We ran r2SCAN on LiTlTiO$_{3}$ (space group No. 63) and found that its occupation n_2p per O atom is 4.9 and its O 2p-band center vs. VBM (occupied states) is -2.68 eV.